DFT results

- La4Ag3Cu (P4/mmm), (110) surface, 10.5 Å film: DFT-r2SCAN surface energy γ 0.79 J/m²
- rhombohedral ZrPd4Al3 (R-3m), (10-10)-oriented surface, 3.8 Å film: DFT-HSE06 (remark: doubtful: it includes the strain energy of another functional's geometry) surface energy γ 1.66 J/m²
- chalcopyrite MgSnSb2, (1 1 0)-oriented surface, 4.6 Å film: DFT-PBEsol surface energy γ 0.43 J/m²
- tetragonal Sr2Ag2In (P4/mbm), (1 0 1)-oriented surface, 9.4 Å film: DFT-PBEsol surface energy γ 0.67 J/m²
- monoclinic WTaAs3 (C2/m), (1 0 0)-oriented surface, 16.6 Å film: DFT-r2SCAN surface energy γ 0.68 J/m²
- trigonal AgZnGa (P3m1), (11-20)-oriented surface, 5.8 Å film: DFT-PBEsol surface energy γ 0.89 J/m²
- orthorhombic Ru2Ni (Cmcm), (0 0 1)-oriented surface, 8.4 Å film: DFT-HSE06 (remark: doubtful: it includes the strain energy of another functional's geometry) surface energy γ 2.50 J/m²
- BaScCuSe3 (P21/m), (010) surface, 4.0 Å film: r2SCAN+D3(BJ)+SOC (remark: doubtful: it includes the strain energy of another functional's geometry) surface energy γ 0.60 J/m²